Q: What does r2SCAN meta-GGA give for the (1 0 0) surface of palladium silicide in P4/nmm, tetragonal (5.6 Å thick)?
A: The density of states within about 0.2 eV of the Fermi level is 0.432 states/eV per atom.

Task: estimate the r2SCAN meta-GGA result for a film, in (100) orientation, of Y3Sc7 (approximately 8 Å thick, {110} in cubic notation).
Answer: density of states within about 0.2 eV of the Fermi level 1.835 states/eV per atom

Task: estimate the HSE06 hybrid DFT result for ordered Ta0.2Nb0.8Ru in P4/m, tetragonal.
Answer: density of states within about 0.2 eV of the Fermi level 0.460 states/eV per atom

Q: What does r2SCAN meta-GGA give for the (1 0 0) surface of Ti8In in I4/mmm, tetragonal (17.7 Å thick)?
A: The density of states within about 0.2 eV of the Fermi level is 1.322 states/eV per atom.

Q: What does HSE06 hybrid DFT give for the (0 1 0) surface of Rh6CuAl5 in Cmmm, orthorhombic (6.3 Å thick)?
A: The density of states within about 0.2 eV of the Fermi level is 0.262 states/eV per atom.

Task: estimate the N12 result for a film, in (100) orientation, of Ta2WMo6 (ca. 12 Å thick, in the ordered crystal's own setting, outermost Mo sites occupied by Nb).
Answer: density of states within about 0.2 eV of the Fermi level 0.618 states/eV per atom

Q: What does r2SCAN meta-GGA give for the (0 0 1) surface of rock-salt gadolinium phosphide (11.3 Å thick)?
A: The density of states within about 0.2 eV of the Fermi level is 0.048 states/eV per atom and the largest spin moment on one atom is 6.795 μB.

Task: estimate the DFT-LDA result for a film, in (100) orientation, of MgY2S3 (approximately 8 Å thick, {110} in cubic notation).
Answer: density of states within about 0.2 eV of the Fermi level 0.413 states/eV per atom

Q: What does GGA-PBEsol give for the (11-20) surface of Nb4AgSnC2 in P-6m2, hexagonal (4.8 Å thick)?
A: The density of states within about 0.2 eV of the Fermi level is 0.748 states/eV per atom.

Task: estimate the r2SCAN meta-GGA result for YScGe2 in Pmc21, orthorhombic.
Answer: density of states within about 0.2 eV of the Fermi level 0.437 states/eV per atom

Task: estimate the r2SCAN meta-GGA result for the (1 1 0) surface of Rh5Ni in P4/mmm, tetragonal (7.5 Å thick).
Answer: density of states within about 0.2 eV of the Fermi level 2.028 states/eV per atom

Q: What does r2SCAN meta-GGA give for a film, in (110) orientation, of NaBa2RuO6 (roughly 12 Å in thickness, outermost O sites occupied by S)?
A: The density of states within about 0.2 eV of the Fermi level is 0.466 states/eV per atom, the spin polarisation near the Fermi level is 99.75 % and the largest spin moment on one atom is 1.395 μB.

Q: What does GGA-PBEsol give for the (0 0 1) surface of CaIn3Bi2 in C2/c, monoclinic (13.4 Å thick) (remark: doubtful)?
A: The density of states within about 0.2 eV of the Fermi level is 0.456 states/eV per atom.

Q: What does GAM give for Mg4ScZn5 in P4/mmm, tetragonal (remark: doubtful)?
A: The density of states within about 0.2 eV of the Fermi level is 0.421 states/eV per atom.

Q: What does HSE06 hybrid DFT give for the (0001) surface of Pd6Ga8Al in R-3, rhombohedral (10.3 Å thick) (remark: doubtful)?
A: The density of states within about 0.2 eV of the Fermi level is 0.303 states/eV per atom.

Q: What does GGA-PBEsol give for the (10-10) surface of Ta2W in P-3m1, trigonal (7.9 Å thick)?
A: The density of states within about 0.2 eV of the Fermi level is 1.194 states/eV per atom.

Q: What does optB88-vdW give for a film, in (0001) orientation, of Fe2Co3 (around 8 Å thick, {111} surface in the parent cubic setting, substitutional Pd on the outermost Co sites)?
A: The density of states within about 0.2 eV of the Fermi level is 0.838 states/eV per atom, the spin polarisation near the Fermi level is -69.78 % and the largest spin moment on one atom is 2.940 μB.

Q: What does r2SCAN+D3(BJ) give for TiTa6Nb2 in P-3m1, trigonal?
A: The density of states within about 0.2 eV of the Fermi level is 1.325 states/eV per atom.

Q: What does r2SCAN meta-GGA give for the (1 1 0) surface of Sc2IrAl in P4/mmm, tetragonal (9.3 Å thick)?
A: The density of states within about 0.2 eV of the Fermi level is 0.587 states/eV per atom.

Q: What does r2SCAN+SOC give for the (0 1 0) surface of HfNb3C2N2 in Cm, monoclinic (7.7 Å thick)?
A: The density of states within about 0.2 eV of the Fermi level is 0.439 states/eV per atom.

Q: What does r2SCAN meta-GGA give for the (1 0 0) surface of Sc2BiO in P4/nmm, tetragonal (10.5 Å thick)?
A: The density of states within about 0.2 eV of the Fermi level is 0.554 states/eV per atom.

Q: What does rMS-RPBEl give for the (10-10) surface of BaPt2In in P63/mmc, hexagonal (12.0 Å thick)?
A: The density of states within about 0.2 eV of the Fermi level is 0.552 states/eV per atom.

Q: What does HSE12 give for the (10-10) surface of BaMgCu2 in P63/mmc, hexagonal (7.8 Å thick) (remark: doubtful)?
A: The density of states within about 0.2 eV of the Fermi level is 0.380 states/eV per atom.

Q: What does GGA-PBEsol give for the (10-10) surface of Ni2AgIn in P-3m1, trigonal (14.6 Å thick)?
A: The density of states within about 0.2 eV of the Fermi level is 0.722 states/eV per atom.